Calculated properties

PBEsol, with independent particles predicts that InTiN$_{2}$ (space group R$\bar{3}$m) (gap: HSE06) has a thickness giving an optical density (OD) of 3 at a wavelength of 193 nm of 42 nm, a film refractive index at 193 nm of 2.10 and an optical constant k of the film at 193 nm of 2.48. r2SCAN, with independent particles predicts that ErZrMn4Si4 (space group P4/mmm) (gap: HSE06) has a thickness giving an optical density (OD) of 3 at a wavelength of 193 nm of 50 nm, a film refractive index at 193 nm of 2.19 and an optical constant k of the film at 193 nm of 2.09. r2SCAN+rVV10, with independent particles predicts that SrIr$_{2}$Sn$_{2}$ (space group P4/nmm) (gap: HSE06) has a thickness giving an optical density (OD) of 3 at a wavelength of 193 nm of 64 nm, a film refractive index at 193 nm of 1.95 and an optical constant k of the film at 193 nm of 1.65. r2SCAN, with independent particles gives Nd3Ni2Ge2 (space group Pbcm) (gap: HSE06) a thickness giving an optical density (OD) of 3 at a wavelength of 193 nm of 49 nm, a film refractive index at 193 nm of 1.45 and an optical constant k of the film at 193 nm of 2.24. r2SCAN, with independent particles gives MnP-type palladium monogermanide (space group Pnma) (gap: HSE06) a thickness giving an optical density (OD) of 3 at a wavelength of 193 nm of 52 nm, a film refractive index at 193 nm of 1.43 and an optical constant k of the film at 193 nm of 2.10. r2SCAN, with independent particles predicts that Mo$_{3}$Si$_{4}$ (space group I4/mmm) (gap: HSE06) has a thickness giving an optical density (OD) of 3 at a wavelength of 193 nm of 32 nm, a film refractive index at 193 nm of 2.71 and an optical constant k of the film at 193 nm of 3.17. r2SCAN, with independent particles predicts that CaGdPd$_{2}$As$_{2}$ (space group Pmn2$_{1}$) (gap: HSE06) has a thickness giving an optical density (OD) of 3 at a wavelength of 193 nm of 64 nm, a film refractive index at 193 nm of 1.77 and an optical constant k of the film at 193 nm of 1.66. r2SCAN, with independent particles predicts that Ta4MoMn (space group P4/mmm) (gap: HSE06) has a thickness giving an optical density (OD) of 3 at a wavelength of 193 nm of 35 nm, a film refractive index at 193 nm of 1.60 and an optical constant k of the film at 193 nm of 3.04. r2SCAN, with independent particles gives Ir1 La2 O6 Zn1 (space group P2$_1$/c) (gap: own) a thickness giving an optical density (OD) of 3 at a wavelength of 193 nm of 86 nm, a film refractive index at 193 nm of 2.39 and an optical constant k of the film at 193 nm of 1.21. r2SCAN+rVV10, with independent particles gives Sc$_{2}$BiTe (space group Pbcm) (gap: HSE06) a thickness giving an optical density (OD) of 3 at a wavelength of 193 nm of 53 nm, a film refractive index at 193 nm of 1.52 and an optical constant k of the film at 193 nm of 2.07. r2SCAN+rVV10, with independent particles predicts that PrNi$_{2}$Sn$_{2}$ (space group I4/mmm) (gap: HSE06) has a thickness giving an optical density (OD) of 3 at a wavelength of 193 nm of 45 nm, a film refractive index at 193 nm of 1.53 and an optical constant k of the film at 193 nm of 2.41. r2SCAN+U with the gap of HSE06, with independent particles gives BaMnTeO$_{6}$ (space group P312) (gap: HSE06) a thickness giving an optical density (OD) of 3 at a wavelength of 193 nm of 119 nm, a film refractive index at 193 nm of 2.23 and an optical constant k of the film at 193 nm of 0.88. r2SCAN+rVV10, with independent particles predicts that niobium ditelluride (space group P$\bar{6}$m2) (gap: HSE06) has a thickness giving an optical density (OD) of 3 at a wavelength of 193 nm of 65 nm, a film refractive index at 193 nm of 1.30 and an optical constant k of the film at 193 nm of 1.71. r2SCAN, with independent particles predicts that Fe$_{3}$Se$_{8}$ (space group R$\bar{3}$) (gap: HSE06) has a thickness giving an optical density (OD) of 3 at a wavelength of 193 nm of 76 nm, a film refractive index at 193 nm of 1.96 and an optical constant k of the film at 193 nm of 1.40. PBEsol, with independent particles predicts that Ca3Rh2Bi3 (space group Cmcm) (gap: HSE06) has a thickness giving an optical density (OD) of 3 at a wavelength of 193 nm of 50 nm, a film refractive index at 193 nm of 1.42 and an optical constant k of the film at 193 nm of 2.18. r2SCAN, with independent particles predicts that Ti$_{4}$MnPd$_{3}$ (space group P4/mmm) (gap: HSE06) has a thickness giving an optical density (OD) of 3 at a wavelength of 193 nm of 47 nm, a film refractive index at 193 nm of 1.00 and an optical constant k of the film at 193 nm of 2.39. PBEsol, with independent particles gives MgRuSn$_{4}$ (space group I4/mcm) (gap: HSE06) a thickness giving an optical density (OD) of 3 at a wavelength of 193 nm of 46 nm, a film refractive index at 193 nm of 0.71 and an optical constant k of the film at 193 nm of 2.47.